- amorphous InGaZnO_x (In/Ga/Zn molar ratio 10/1/1), O atom (neighbours In at 2.09 Å (which has 5 O), In at 2.13 Å (4 O), In at 2.14 Å (5 O), In at 2.43 Å (7 O); 2.78 Å from the defect) at an O vacancy (charge +1; the missing O was bonded to 2 In and 1 Ga; nearest metals In at 1.8 Å, In at 2.2 Å, Ga at 2.8 Å, In at 3.2 Å and In at 3.5 Å): HSE06 on r2SCAN geometries (remark: not checked against measurements; a learned potential made the glass; it may ionize in a larger cell; this form is never the stable one in HSE06) isotropic ¹⁷O hyperfine coupling -68.0 MHz, principal ¹⁷O hyperfine value (smallest in size) -55.4 MHz, principal ¹⁷O hyperfine value (middle in size) -55.9 MHz, principal ¹⁷O hyperfine value (largest in size) -92.6 MHz
- amorphous Ga2O3, O atom (neighbours Ga at 1.86 Å (which has 4 O), Ga at 1.88 Å (3 O), Ga at 1.95 Å (5 O); 2.89 Å from the defect) at an O vacancy holding one H (charge 0; as H on metal; the missing O was bonded to 3 Ga; nearest metals Ga at 1.7 Å, Ga at 2.5 Å, Ga at 2.7 Å, Ga at 3.2 Å and Ga at 3.7 Å): r2SCAN (remark: not checked against measurements; a learned potential made the glass; this form is never the stable one in HSE06) isotropic ¹⁷O hyperfine coupling -79.6 MHz, principal ¹⁷O hyperfine value (smallest in size) -69.6 MHz, principal ¹⁷O hyperfine value (middle in size) -70.0 MHz, principal ¹⁷O hyperfine value (largest in size) -99.3 MHz
- amorphous Ga-Zn oxide (Ga:Zn = 2:1), O atom (neighbours Ga at 1.80 Å (which has 3 O), Ga at 1.84 Å (4 O), Zn at 2.00 Å (4 O); 2.81 Å from the defect) at an O vacancy (charge +1; the missing O was bonded to 2 Ga and 1 Zn; nearest metals Ga at 1.7 Å, Ga at 1.7 Å, Zn at 2.1 Å, Zn at 3.6 Å and Zn at 3.8 Å): HSE06 on r2SCAN geometries (remark: not checked against measurements; a learned potential made the glass; this form is never the stable one in HSE06) isotropic ¹⁷O hyperfine coupling -33.8 MHz, principal ¹⁷O hyperfine value (smallest in size) -24.3 MHz, principal ¹⁷O hyperfine value (middle in size) -24.9 MHz, principal ¹⁷O hyperfine value (largest in size) -52.3 MHz
- amorphous-phase InGaZnO$_4$, O atom (neighbours Ga at 1.92 Å (which has 5 O), In at 2.18 Å (4 O), In at 2.35 Å (6 O), In at 2.36 Å (6 O); 4.12 Å from the defect) at an O vacancy with one H 2.5 Å away (charge 0; as H on metal; the missing O was bonded to 2 In and 2 Zn; the metals nearest to the vacant site are In at 2.3 Å, Zn at 2.4 Å, Zn at 2.4 Å, In at 2.8 Å and Zn at 2.9 Å): LAK on r2SCAN geometries (remark: not checked against measurements; a learned potential made the glass; it may ionize in a larger cell; this form is never the stable one in HSE06) isotropic ¹⁷O hyperfine coupling -127 MHz, principal ¹⁷O hyperfine value (smallest in size) -117 MHz, principal ¹⁷O hyperfine value (middle in size) -118 MHz, principal ¹⁷O hyperfine value (largest in size) -145 MHz
- amorphous In-Ga-Zn oxide (In:Ga:Zn = 5:1:6), O atom (neighbours In at 2.05 Å (which has 3 O), In at 2.10 Å (6 O), In at 2.19 Å (6 O); 3.58 Å from the defect) at an O vacancy with one H 2.7 Å away (charge 0; as H on metal; the missing O was bonded to 2 In and 2 Zn; the metals nearest to the vacant site are In at 2.0 Å, Zn at 2.0 Å, In at 2.2 Å, Zn at 2.7 Å and Ga at 3.6 Å): LAK on r2SCAN geometries (remark: not checked against measurements; a learned potential made the glass; this form is never the stable one in HSE06) isotropic ¹⁷O hyperfine coupling -38.9 MHz, principal ¹⁷O hyperfine value (smallest in size) -26.3 MHz, principal ¹⁷O hyperfine value (middle in size) -26.6 MHz, principal ¹⁷O hyperfine value (largest in size) -63.7 MHz
- amorphous gallium-zinc oxide (1:2 Ga:Zn), O atom (neighbours Ga at 1.91 Å (which has 3 O), Ga at 1.92 Å (4 O), Zn at 2.03 Å (5 O), Zn at 2.07 Å (4 O); 3.08 Å from the defect) at an O vacancy holding one H (charge 0; as H on metal; the missing O was bonded to 3 Ga; nearest metals Ga at 1.7 Å, Ga at 1.9 Å, Ga at 2.3 Å, Zn at 3.4 Å and Zn at 3.7 Å): r2SCAN (remark: not checked against measurements; a learned potential made the glass; it may ionize in a larger cell; this form is never the stable one in HSE06) isotropic ¹⁷O hyperfine coupling -96.0 MHz, principal ¹⁷O hyperfine value (smallest in size) -91.0 MHz, principal ¹⁷O hyperfine value (middle in size) -91.0 MHz, principal ¹⁷O hyperfine value (largest in size) -106 MHz